Simulation summary

PtSnS (platinum tin sulfide) (space group Pca2₁, #29), (100) surface plane, slab thickness = 6.1 Å; PBEsol; E_vac − E_CBM 4.70 eV
Au₃SnSb₂ (gold tin antimonide) (space group I4/mmm, #139); vdW-DF2; DOS near EF (about ±0.2 eV) 0.408 states/eV per atom
Pb₄SnS₅ (lead tin sulfide) (space group C2/m, #12); PBEsol; volume 25.3 Å3/atom
YInSe3 (space group P3m1), sheet, 1 layer; N12-SX (remark: doubtful); E_vac − E_CBM 6.09 eV